DFT results

Q: What does DFT-r2SCAN give for substitutional Al on the Co site at the coincidence-site interface of Si-terminated CoSi2(111) and Si-terminated 3C-SiC(111) (1.10 nm² of interface per solute atom, surface cell ratio 9:13, relative rotation 13.9°, residual SiC strain 1.5% / 1.5%) (remark: not checked against measurements; an idealized interface, with no sites tried inside the SiC; includes a transfer of charge that parted faces wouldn't have)?
A: The E_seg^surf for solute left on SiC after separation (reference: substitutional site in bulk CoSi2, negative if bound) is -2.16 eV.